According to DFT-r2SCAN, silver at the magnesium position in MgAlB4 (P6/mmm, No. 191) (1 in every 4 substituted) has a cell parameter a of 3.031 Å, a length of lattice vector c of 6.812 Å, an average distance from the impurity site to the 12 nearest atoms of 2.559 Å and a ΔV_atom/V_atom of 1.770 %.
According to r2SCAN+D3(BJ), As2PS6 (P-31m, No. 162) has a density of 3.423 g cm⁻³, an avg. NN distance r_NN of 2.300 Å, a cell parameter a of 5.916 Å, a length of lattice vector c of 5.972 Å, an average distance from As to its 6 nearest neighbors of 2.499 Å and an average distance from P to its 6 nearest neighbors of 2.243 Å.
At the DFT-r2SCAN level, B substituting for C (site 3 of 5) in Si6C5Ge (Pm) (1 in 10) shows a N(E) within ~0.4 eV of E_F of 0.038 states/eV per atom.
According to DFT-PBEsol, silver at the copper position in stannite-type Cu2HgSnTe4 (1 in every 8 substituted) has a ΔE_sub of 0.08 eV.
According to DFT-r2SCAN, MgBeHg4S6 (Cm, No. 8) has an average distance from Mg to its 4 nearest neighbors of 2.426 Å and an average distance from Be to its 4 nearest neighbors of 2.138 Å.
At the DFT (LDA) level, platinum at the nickel position (next to 7 Ni and 5 Ti) in Ti2Ni3 (Cmcm, No. 63) (8.33% Pt substitution) shows a N(E) within ~0.4 eV of E_F of 0.818 states/eV per atom.
According to vdW-DF, a nanosheet of MgNi3F8 (R-3m, No. 166) (N = 2 layers) has a largest atomic spin magnetic moment of 1.682 μ_B.
According to SevenNet-l3i5 (machine-learned potential), CdSn5Te2S4 (C2/m, No. 12) has an E_form of -0.36 eV atom⁻¹.
At the DFT-PBEsol level, the (001) surface of YPdAl (Pnma) (11.5 Å film) shows a γ_surf of 1.60 J m-2.
According to optB86b-vdW, a neutral potassium-site vacancy in KMg4Sb3 (P4/mmm, No. 123) (relative to the pure elements, supercell of 32 atoms) (remark: doubtful: it includes the strain energy of another functional's geometry) has an E_f of 2.59 eV.
At the DFT-r2SCAN level, Ba2AuN2 (C2/c, No. 15) shows a cell parameter a of 15.84 Å, a b-axis lattice constant of 4.346 Å, a length of lattice vector c of 7.357 Å, a density of 6.692 g cm⁻³, an avg. NN distance r_NN of 2.221 Å and a β (conventional cell) of 101.6 °.
At the SOGGA level, a (11-20)-oriented NaBeP surface (P6_3/mmc, No. 194) (film thickness 9.2 Å) shows a calculated E_g of 1.64 eV.